DFT results

| compound | symmetry | case | theory | remark | formation energy [eV] |
|---|---|---|---|---|---|
| Cu2Ag7 | C2/m | neutral Cu antisite on the Ag site (site 2 of 4), supercell of 36 atoms, under copper-rich conditions | r2SCAN+SOC | doubtful: it includes the strain energy of another functional's geometry | 0.49 |
| VTaSi2As2 | P4mm | neutral Ta antisite on the As site (next to 4 As, 4 Ta and 1 V), 24-atom supercell, referenced to the pure elements | MS-PBEl | doubtful: it includes the strain energy of another functional's geometry | 3.08 |
| Ca2Pd7GaP3 | I-4m2 | neutral Pd-on-P antisite (4-fold site), 26-atom cell, from the pure elements | HSE06 | doubtful: it includes the strain energy of another functional's geometry | 2.77 |
| IrZr3N | Cmcm | neutral vacant Zr site (15-fold site), 30-atom supercell, referenced to the pure elements | r2SCAN | - | 4.01 |
| MoTa2Ge2Si4 | C2 | neutral vacant Si site (next to 2 Ge, 3 Mo, 3 Si and 2 Ta), 27-atom supercell, referenced to the pure elements | rev-vdW-DF2 | doubtful: it includes the strain energy of another functional's geometry | 1.39 |
| WNbGeSi3 | P4mm | neutral N in an interstitial position, 24-atom supercell, referenced to the pure elements | MS-PBEl | doubtful: it includes the strain energy of another functional's geometry | 2.97 |
| PtRb2Br2I4 | I4/mmm | neutral Rb interstitial, 36-atom supercell, referenced to the pure elements | r2SCAN | doubtful | -0.90 |
| Pb7S2Se2Te3 | P-1 | neutral vacant Pb site (next to 2 Se and 4 Te), 28-atom supercell, referenced to the pure elements | r2SCAN | - | 2.25 |